{"formula": "InScY₂N₄", "sg": "Pmm2", "case": "Cd_In defect, 1 in 4", "xc": "LDA", "remark": "doubtful", "net spin moment of the cell [μB]": 0.376, "largest spin moment on one atom [μB]": 0.071}
{"formula": "NbYN₂O", "sg": "Pmc2₁", "xc": "HISS", "calculated smallest direct gap [eV]": 3.899}
{"formula": "SnBi₂CaO₆", "sg": "R3", "case": "Sb_Sn defect, 1 in 4", "xc": "HSE06", "remark": "doubtful: it includes the strain energy of another functional's geometry", "substitution energy [eV]": 2.6}
{"formula": "LaAgZn2", "sg": "Fm-3m", "case": "neutral Zn vacancy, 32-atom cell, from the pure elements", "xc": "HSE06", "remark": "doubtful: it includes the strain energy of another functional's geometry", "defect formation energy [eV]": 0.6}
{"formula": "Sn₄NiPd", "sg": "P4/mmm", "xc": "r2SCAN", "lattice constant a [Å]": 4.471, "lattice constant c [Å]": 6.421, "density [g/cm³]": 8.279, "mean distance to the nearest neighbour [Å]": 2.730, "shortest distance between two atoms [Å]": 2.719}
{"formula": "Mo₆NbTa₅", "sg": "Immm", "case": "Bᵢ⁰ defect, 24-atom cell, from the pure elements", "xc": "rev-vdW-DF2", "remark": "doubtful: it includes the strain energy of another functional's geometry", "defect formation energy [eV]": 1.2}
{"formula": "K₂RbI₃", "sg": "Immm", "xc": "LDA", "remark": "doubtful: it includes the strain energy of another functional's geometry", "energy of formation [eV per atom]": -1.7}
{"formula": "TaNb6MoC4", "sg": "P3m1", "case": "neutral N interstitial, 48-atom cell", "xc": "PBEsol", "density of states within about 0.4 eV of the Fermi level [states/eV per atom]": 0.405}